When InNb3 in Pm-3n is calculated with LAK, the density of states within about 0.2 eV of the Fermi level is 1.439 states/eV per atom.
When Ge9Si2C in P3m1 is calculated with HSE06 hybrid DFT (remark: doubtful: it includes the strain energy of another functional's geometry), the formation energy is 0.27 eV/atom.
We ran HSE06+D3(BJ) on C4H16Cl6N2Pt in Immm (-1.6% uniaxial strain along [100]) (remark: doubtful) and found that its hole mass (harmonic mean over directions) is 5.427 m_e.
When Pt3YGe in P4mm is calculated with HSE06 hybrid DFT, the density of states within about 0.2 eV of the Fermi level is 0.336 states/eV per atom, the shear modulus (Hill average) is 55.86 GPa, the Young's modulus (Hill average) is 147.3 GPa, the elastic constant C11 is 215.3 GPa, the elastic constant C12 is 105.1 GPa and the elastic constant C13 is 91.60 GPa.
When TiSc2N3 in P-3m1 is calculated with DFT (PBEsol), the formation energy is -2.04 eV/atom.
We ran PET-OMat-S (machine-learned potential) on ZnRu2W in P4/mmm (on the lattice of WCo2Zn) and found that its bulk modulus is 453 GPa.
We ran MACE-MPA-0 (machine-learned potential) on CuBaSO in Pmmm (-0.75% uniaxial strain along [001]) and found that its volume is 20.7 Å³/atom.
We ran MS-B86bl on TaNbPdSe6 in Cm and found that its density of states within about 0.2 eV of the Fermi level is 0.153 states/eV per atom.
We ran MACE-MPA-0 (machine-learned potential) on Bi3O4Br in P4/mmm and found that its bulk modulus is 72 GPa.
When TaNbSe in P4mm (P4mm order with 27% unlike pairs) is calculated with HSE03, the calculated band gap is 0.00 eV.
When C15 Zn2Zr in Fd-3m is calculated with DFT-LDA, the density of states within about 0.2 eV of the Fermi level is 1.263 states/eV per atom.
When C36H30S6 in P-1 is calculated with HSE06+D3, the calculated smallest direct gap is 1.806 eV.